Simulation summary

Compound & Symmetry & Functional & Formation energy [eV per atom] \\
\hline
tetragonal W$_{2}$Cr & I4/mmm & DFT (PBEsol) & 0.1 \\